Computed values

At the HSE06 level, tetragonal Bi2SnMg (110) in I-42d, #122 (t_film = 7.1 Å) shows a calculated direct gap E$_g$,dir of 0.680 eV.